Calculated properties

ScHfN [P$\bar{6}$m2] was studied in SCAN, where its calculated band gap E$_g$ equals 0.0 eV.
Within HISS+SOC, Pt$_2$ZnGe$_2$ [P$\bar{3}$m1] is found to have a calculated band gap E$_g$ of 0.0 eV.
Within LC-ωPBE, SiS$_2$ (silicon disulfide) [C2] is found to have a calculated band gap E$_g$ of 9.4 eV.
VNi2Si3 [P-4m2] was studied in rSCAN, where its calculated band gap E$_g$ equals 0.0 eV.